First-principles data

With r2SCAN ΔSCF on r2SCAN+rVV10 geometries, we obtain for a surface Si atom (bonded to 3 N, and to Cl of the adsorbate; 0.3 Å below the adsorbate-free surface's top heavy atom; Si-N 1.70 to 1.76 Å, Si-adsorbate Cl 2.08 Å) beside intact adsorbed TaCl5 on bare β-Si3N4(0001) (coverage 0.67 per nm²) (remark: its lab check passed, but had no case like this; the surface is metastable, as it has a lower form; partly dissociated, with a bond stretched by over 18%) a Si 2p3/2 core ionization energy (relative to the vacuum level of the surface with no adsorbate, calibrated using one experimental peak) of 108.08 eV, a Si 2p3/2 binding energy shift relative to the substrate peak of 1.27 eV, a Si 2p3/2 BE shift from the substrate line (initial-state part only) of 1.39 eV and a Si 2p3/2 XPS shift due to final-state effects, measured from the substrate's own peak of -0.12 eV.

Calculations on amorphous Ti45Si30O25 (melt-quenched) with LDA on PBEsol geometries (remark: a learned potential made the glass) yield a DOS at E<sub>F</sub> of 0.59 states/(eV atom).